Computed values

With r²SCAN+rVV10, we obtain for a substitutional Se impurity at the Cu site in chalcopyrite CuBS<sub>2</sub> (1 in 8) a cell spin magnetic moment of 1 μB and a maximum local spin moment of 0.318 μB.
Calculations on a neutral Nb-on-Cr antisite in a sheet of NbCr2Se6 (27-atom cell) with mBEEF (remark: doubtful) yield a cell spin magnetic moment of 12.88 μB.
With DFT (PBEsol), we obtain for neutral interstitial H in rhombohedral Ca<sub>3</sub>UO<sub>6</sub> in #148 (40-atom cell) a cell spin magnetic moment of 1 μB and a maximum local spin moment of 0.402 μB.
With PET-OMat-S (machine-learned potential), we obtain for orthorhombic Ge<sub>3</sub>C in #44 a K<sub>0</sub> of 68 GPa.
With rMS-RPBEl, we obtain for a substitutional Hf impurity at the In site in CuAu-type CuInS<sub>2</sub> (1 in 8) (remark: doubtful: it includes the strain energy of another functional's geometry) a substitutional energy of -1.06 eV.
Calculations on a substitutional P impurity at the C site (site 5 of 5) in monoclinic Si<sub>6</sub>C<sub>5</sub>Ge in #6 (20% P) with DFT-LDA yield a density of states within about 0.4 eV of the Fermi energy of 0.139 states/eV per atom.
Calculations on a substitutional Ca impurity at the Pt site in rhombohedral PtTe in #166 (7.14% Ca) with DFT-LDA yield a density of states within about 0.4 eV of the Fermi energy of 0.537 states/eV per atom.
With r²SCAN+rVV10, we obtain for a substitutional Fe impurity at the In site in InVO<sub>4</sub>-V (1 in 4) a cell spin magnetic moment of 5 μB and a maximum local spin moment of 3.923 μB.
Calculations on monoclinic Ga<sub>5</sub>Al<sub>3</sub>N<sub>8</sub> in #6 with r²SCAN+rVV10 yield a theoretical maximum bandgap in the neighbourhood of the Fermi energy of 3.045 eV and a theoretical gap between the highest occupied and lowest unoccupied levels of 3.045 eV.
Calculations on a substitutional Pb impurity at the Ga site in a sheet of In<sub>3</sub>GaSe<sub>3</sub>S (1 in 4) with r2SCAN meta-GGA yield a substitutional energy of 1.31 eV.
Calculations on MgNiP2O7 in C2 with GAM yield a maximum local spin moment of 1.615 μB.
With r²SCAN+D3(BJ)-ATM, we obtain for a substitutional P impurity at the S site in rhombohedral KScS<sub>2</sub> in #166 (1 in 14) a substitutional energy of 3.54 eV.